{"formula": "monoclinic Nb2H", "sg": "No. 12", "xc": "rev-vdW-DF2", "electronic DOS in a window of about ±0.2 eV centered on the Fermi energy [states/eV per atom]": 0.583, "average Fermi velocity [10⁵ m/s]": 4.873}
{"formula": "Cu2SnSb", "sg": "R3m", "xc": "r2SCAN meta-GGA", "electronic DOS in a window of about ±0.2 eV centered on the Fermi energy [states/eV per atom]": 0.399, "average Fermi velocity [10⁵ m/s]": 9.512, "Drude plasma energy ħω_p averaged over directions [eV]": 7.283, "Drude plasma frequency for light polarized in the basal plane [eV]": 7.006, "Drude plasma frequency for light polarized along c [eV]": 7.807, "orientation-averaged ρλ product [10⁻¹⁶ Ω m²]": 9.522}
{"formula": "tetragonal ZnNi2Ga", "sg": "No. 123", "xc": "DFT-LDA", "electronic DOS in a window of about ±0.2 eV centered on the Fermi energy [states/eV per atom]": 0.545, "average Fermi velocity [10⁵ m/s]": 4.717}
{"formula": "cubic InYAuAg", "sg": "No. 216", "xc": "HSE06 hybrid DFT", "electronic DOS in a window of about ±0.2 eV centered on the Fermi energy [states/eV per atom]": 0.280}
{"formula": "hexagonal PtAg5", "sg": "No. 187", "xc": "r2SCAN meta-GGA", "electronic DOS in a window of about ±0.2 eV centered on the Fermi energy [states/eV per atom]": 0.314, "Drude plasma energy ħω_p averaged over directions [eV]": 7.739, "Drude plasma frequency for light polarized in the basal plane [eV]": 8.503, "Drude plasma frequency for light polarized along c [eV]": 5.920, "orientation-averaged ρλ product [10⁻¹⁶ Ω m²]": 9.351, "in-plane ρλ product [10⁻¹⁶ Ω m²]": 7.674}
{"formula": "tetragonal Zr3AgZn2", "sg": "No. 123", "xc": "LDA (VWN)", "electronic DOS in a window of about ±0.2 eV centered on the Fermi energy [states/eV per atom]": 0.785}
{"formula": "cubic TiTaNbRh", "sg": "No. 216", "xc": "r2SCAN meta-GGA", "electronic DOS in a window of about ±0.2 eV centered on the Fermi energy [states/eV per atom]": 0.930, "Drude plasma energy ħω_p averaged over directions [eV]": 4.564, "orientation-averaged ρλ product [10⁻¹⁶ Ω m²]": 10.83}
{"formula": "ZnAg", "sg": "P4/nmm", "xc": "DFT (PBEsol)", "electronic DOS in a window of about ±0.2 eV centered on the Fermi energy [states/eV per atom]": 0.251, "Drude plasma energy ħω_p averaged over directions [eV]": 8.998, "Drude plasma frequency for light polarized in the basal plane [eV]": 9.042, "Drude plasma frequency for light polarized along c [eV]": 8.909, "orientation-averaged ρλ product [10⁻¹⁶ Ω m²]": 8.441, "in-plane ρλ product [10⁻¹⁶ Ω m²]": 8.301}
{"formula": "YRuIr", "sg": "Imma", "case": "+3% biaxial strain in the (001) plane, other dimensions held", "xc": "OFR2", "electronic DOS in a window of about ±0.2 eV centered on the Fermi energy [states/eV per atom]": 1.027}
{"formula": "orthorhombic Mo2PtCu", "sg": "No. 25", "xc": "LAK", "electronic DOS in a window of about ±0.2 eV centered on the Fermi energy [states/eV per atom]": 0.507, "average Fermi velocity [10⁵ m/s]": 4.345}
{"formula": "TaNb2Mn", "sg": "Immm", "xc": "DFT-LDA", "electronic DOS in a window of about ±0.2 eV centered on the Fermi energy [states/eV per atom]": 0.626, "average Fermi velocity [10⁵ m/s]": 5.260}
{"formula": "rhombohedral LaScSe2", "sg": "No. 160", "case": "on the lattice of YScSe2", "xc": "r²SCAN+SOC", "electronic DOS in a window of about ±0.2 eV centered on the Fermi energy [states/eV per atom]": 0.337, "average Fermi velocity [10⁵ m/s]": 3.502}